crystal & symmetry & system & functional & remark & result \\
\hline
Ba1 Cu4 Se3 & Cmcm & - & DFT (PBEsol) & - & density of electronic states g(E) within roughly 0.4 eV on either side of the Fermi level 0.084 states/eV per atom \\
trigonal BaSi2 & P-3m1 & neutral Ba on the Si site, 54-atom supercell, Si-rich conditions & AM05 & doubtful: it includes the strain energy of another functional's geometry & ΔEf 4.03 eV \\
Br4 Cs2 I2 Sn1(101) slab & I4/mmm & slab thickness = 12.8 Å & r²SCAN+rVV10 & - & ionization energy 6.11 eV \\
Br5 Na3 Tl2(100) slab & C2/m & slab thickness = 12.6 Å & HSE03+SOC & - & ionization energy 6.65 eV \\
TiMoSeTe3 & C2/m & sheet, 1 layer & rVV10 & - & formation energy -0.32 eV atom⁻¹ \\
Bi2 Ca1 Ra2 & Cc & Rb incorporated on the Ra sublattice (5-fold site), site fraction 1/12 & DFT (r2SCAN) & - & substitutional energy 1.74 eV \\
ordered Ge0.2Si0.8(001) slab & I41/amd & 20.5 Å slab, dangling bonds saturated with H & DFT (PBEsol) & - & ionization energy 4.70 eV \\
Ag1 Pd1 Sn4(101) slab & P4/mmm & slab thickness = 15.1 Å & rev-vdW-DF2 & doubtful: it includes the strain energy of another functional's geometry & specific surface energy 0.57 J/m² \\